Formula; System; Method; Remark; Result
O2 adsorbed at the bare (100) facet of TiC; adsorbed as the whole molecule, 0.82 per square nanometre; r2SCAN+rVV10; at best metastable, as a reacted form is lower in r2SCAN+rVV10; "total Bader charge summed over the adsorbate atoms, net of nuclear charge -1.00 e; adsorption-induced work function change 0.70 eV; adsorbate spin magnetic moment from Hirshfeld partitioning (absolute value) 0.00 μ_B"
CH3CHOH* on Cl-precovered Ru(0001), 5.9 Cl nm⁻²; in-plane cell area 1.02 nm²; rev-vdW-DF2; -; "q_Bader(ads) -0.15 e; work function change upon adsorption, ΔΦ -0.13 eV; harmonic ν_max of the adsorbate 3111 cm-1"
RuCl2(CO)3 adsorbed on Ru/Si-terminated CsCl-type RuSi(110) precovered with 10.3 H per nm²; in-plane cell area 0.97 nm²; rev-vdW-DF2; -; "q_Bader(ads) -1.06 e; work function change upon adsorption, ΔΦ 0.02 eV; harmonic ν_max of the adsorbate 2044 cm-1"
pyridine on clean Re(0001); adsorbed as the whole molecule, 0.95 per square nanometre; r2SCAN+rVV10; -; "total Bader charge summed over the adsorbate atoms, net of nuclear charge -0.83 e; adsorption-induced work function change -0.85 eV"
BH3 adsorbed on Mo(321) precovered with 3.0 (CH3)3CN per nm²; 1.67 nm² cell; rev-vdW-DF2; "the layer rearranges into a lower form than its reference; the search may have missed a lower arrangement of the layer"; "q_Bader(ads) -0.89 e; work function change upon adsorption, ΔΦ 0.00 eV; harmonic ν_max of the adsorbate 1920 cm-1"
HfCp(NMe2)3 adsorbed on bare β-Si3N4(0001); adsorbed as the whole molecule, 0.67 per square nanometre; r2SCAN+rVV10; "partly dissociated, with a bond stretched by over 18%; the surface is metastable, as it has a lower form; at best metastable, as a reacted form is lower in r2SCAN+rVV10"; "total Bader charge summed over the adsorbate atoms, net of nuclear charge -0.24 e; vacuum energy level shift on adsorption -1.34 eV"
AlMe2(OiPr) adsorbed on hydroxylated monoclinic HfO2(001), with 7.6 bridging OH per nm²; adsorbed as the whole molecule, 0.95 per square nanometre; r2SCAN+rVV10; -; "total Bader charge summed over the adsorbate atoms, net of nuclear charge 0.10 e; vacuum energy level shift on adsorption -0.21 eV"
F adatom on Si-terminated tetragonal WSi2(112) at an initial O coverage of 12.1 nm⁻²; in-plane cell area 1.24 nm²; rev-vdW-DF2; "the surface itself rearranges; the layer rearranges into a higher form than its reference, and a lower one may exist; may include a further rebuilding of the surface"; "q_Bader(ads) -0.84 e; work function change upon adsorption, ΔΦ -0.19 eV; harmonic ν_max of the adsorbate 707 cm-1"